Simulation summary

Within HSE, the (001) MgHfSb surface [P4/nmm] (7.3 Å thick layer) is found to have a calculated E_g of 0.0 eV.
Within HSEsol, the (110) Ti₄CoZn₃ surface [P4/mmm] (8.5 Å thick layer) (remark: doubtful) is found to have an electron work function of 4.1 eV.
Within r²SCAN, a Ta substitutional on Cu (site 1 of 2) in kesterite Cu₂ZnGeS₄ (1 out of 10) (remark: doubtful: the moment doesn't fit the electron count, so bands are partly filled on this k-mesh) is found to have a calculated HOMO-LUMO gap of 0.000 eV.
Within r2SCAN+D3(BJ), a neutral Pd vacancy in K2PdO2 [Cmc21] (30-atom cell) is found to have a net spin magnetisation per cell of 2 μB and a highest spin moment of any atom of 0.352 μB.
hcp Ag was studied in WC, where its near-Fermi-level density of states (DOS, window half-width ≈ 0.4 eV) equals 0.281 states/eV per atom.
Hf2Zr4Nb2CN7 [Cm] (far pair) was studied in r²SCAN, where its cell parameter a equals 12.85 angstrom, its b equals 6.420 angstrom, its cell parameter along the c axis equals 9.092 angstrom and its minimum C–C separation equals 5.560 angstrom.
Within SCAN, SnBiSe [P3m1] (remark: doubtful: it includes the strain energy of another functional's geometry) is found to have a formation energy per atom of -0.2 eV atom⁻¹.
Within HSE, a Ge substitutional on P (next to 2 Al and 2 Ga) in ordered Ga₀.₂₅Al₀.₇₅P₀.₅Sb₀.₅ [Cm] (1 out of 12) (remark: doubtful: it includes the strain energy of another functional's geometry) is found to have a substitution energy E_sub of 1.8 eV.
the (100) HfTa₂N surface [P4/nmm] (9.8 Å thick layer) was studied in GGA-PBEsol, where its near-Fermi-level density of states (DOS, window half-width ≈ 0.2 eV) equals 0.712 states/eV per atom.
Within r2SCAN-L, SrSnSeS [Cm] is found to have a directional harmonic mean hole mass ⟨1/m_h*⟩⁻¹ of 0.170 m_0.
the (110) Ti₂MoSb surface [P4/mmm] (7.2 Å thick layer) was studied in HISS, where its near-Fermi-level density of states (DOS, window half-width ≈ 0.2 eV) equals 0.478 states/eV per atom.
A neutral C monovacancy (next to 1 Ge and 3 Si) in GeSi₃C [Cm] (supercell size: 40 atoms, reference: pure elements) was studied in OFR2 (remark: doubtful: it includes the strain energy of another functional's geometry), where its defect formation energy equals -0.9 eV.
Within LDA, a Ge substitutional on Ga (site 2 of 3) in Y₂Pt₃PdGa₄ [C222] (1 out of 12) is found to have a near-Fermi-level density of states (DOS, window half-width ≈ 0.4 eV) of 0.526 states/eV per atom.
ordered Sr₂Ta₁.₅Nb₀.₅O₇ [Amm2] was studied in HSE, where its calculated E_g equals 4.3 eV.
Within GGA-PBEsol, WTaMoRu5 [Cm] is found to have a cell volume per atom of 14 Å3/atom.
Within HSE06+D3, O1-NiO₂ is found to have a cell parameter a of 2.760 angstrom and a cell parameter along the c axis of 4.550 angstrom.
Within revTPSS, Pb₂CuO₃ [Immm] is found to have a near-Fermi-level density of states (DOS, window half-width ≈ 0.4 eV) of 0.171 states/eV per atom.
the (010) Cd₂ZnWO₆ surface [P2₁/c] (11.0 Å thick layer) was studied in r²SCAN, where its calculated E_g equals 2.7 eV.
Mn₃Cr₂Fe₃Co₃Si₅ [R3m] was studied in OFR2 (remark: doubtful), where its net magnetization equals 0.5 μB/atom.
Within HSE12, the (10-10) surface of Ir2B3 [P63/mmc] (8.0 Å film) is found to have a near-Fermi-level density of states (DOS, window half-width ≈ 0.2 eV) of 0.143 states/eV per atom.
In₄Ga₃Te₆Se [P1̄] was studied in GGA-PBEsol, where its θ_D from the mean sound velocity equals 195.4 K.
the (010) TiAl₂ surface [Pmmn] (9.4 Å thick layer) was studied in BLYP, where its electron work function equals 3.6 eV.
Within HSE, In₂Al₂BAs₅ [R3m] (remark: doubtful: it includes the strain energy of another functional's geometry) is found to have a formation energy per atom of -0.2 eV atom⁻¹.
A neutral Zr monovacancy (site 3 of 3) in Zr₅C₄N [C2/m] (supercell size: 30 atoms, reference: pure elements) was studied in r²SCAN, where its defect formation energy equals 9.0 eV.